With r2SCAN ΔSCF on r2SCAN+rVV10 geometries, we obtain for an F atom (in F4S, which has no bond to the surface; bonded to S; F-S 1.56 Å; one of 2 alike) of reacted SF6 (split into F4S (with no bond to the surface) and 2 × F (on Si)) on dimerized Si(100) (2×1) with a monolayer of H, one on each dimer atom (coverage 0.85 per nm²) (remark: not checked against measurements; other products may be lower) a F 1s binding-energy shift excluding final-state relaxation, relative to F bound to S in gaseous SF6 of 0.15 eV.

Calculations on an F atom (bonded to Cl; one of 2 alike) of intact adsorbed ClF3 on amorphous HfO2 with 6.7 OH groups/nm² (coverage 0.84 per nm²) with r2SCAN ΔSCF on r2SCAN+rVV10 geometries (remark: not checked against measurements; one small patch, and a learned potential made the glass; at best metastable, as a reacted form is lower) yield an initial-state part of the F 1s shift (relative to F bonded to Cl in gaseous ClF3, 1.61 Å from its heavy neighbour) of -3.65 eV.

Calculations on an F atom (in a molecule with no bond to the surface; bonded to Cl; one of 2 alike) of intact adsorbed ClF3 on a-Al2O3 (7.2 F/nm²) (coverage 0.90 per nm²) with r2SCAN ΔSCF on r2SCAN+rVV10 geometries (remark: not checked against measurements; one small patch, and a learned potential made the glass; the surface is metastable, as it has a lower form; partly dissociated, with a bond stretched by over 18%; a bond of the surface opens) yield an initial-state part of the F 1s shift (relative to F bonded to Cl in gaseous ClF3, 1.71 Å from its heavy neighbour) of 2.85 eV.

Calculations on an F atom (in C4F5; bonded to C; F-C 1.37 Å; one of 3 alike) of reacted hexafluorobutadiene (split into C4F5 (on N) and F (on Si)) on amorphous Si3N4 with 4.3 NH2 and 4.3 NH per nm² (coverage 0.86 per nm²) with r2SCAN ΔSCF on r2SCAN+rVV10 geometries (remark: not checked against measurements; one small patch, and a learned potential made the glass; the surface is metastable, as it has a lower form; other products may be lower) yield an initial-state part of the F 1s shift (relative to F bonded to C in gaseous C4F6, 1.35 Å from its heavy neighbour) of -1.40 eV.

Calculations on an F atom (in a molecule with no bond to the surface; bonded to Cl; F-Cl 1.67 Å) of intact adsorbed ClF3 on Ru(0001), with a quarter layer of O in hcp hollows (2×2) (coverage 0.99 per nm²) with r2SCAN ΔSCF on r2SCAN+rVV10 geometries (remark: not checked against measurements; partly dissociated, with a bond stretched by over 18%; at best metastable, as a reacted form is lower) yield an initial-state part of the F 1s shift (relative to F bonded to Cl in gaseous ClF3, 1.71 Å from its heavy neighbour, after adding the adsorbate-free surface's work function) of 0.84 eV.

Calculations on an F atom (bonded to C; F-C 1.30 Å) of intact adsorbed hexafluorobutadiene on clean C54-TiSi2(001) (coverage 0.64 per nm²) with r2SCAN ΔSCF on r2SCAN+rVV10 geometries (remark: not checked against measurements; the thin slab distorts; the surface is metastable, as it has a lower form; at best metastable, as a reacted form is lower) yield an initial-state part of the F 1s shift (relative to F bonded to C in gaseous C4F6, 1.31 Å from its heavy neighbour, after adding the adsorbate-free surface's work function) of 0.21 eV.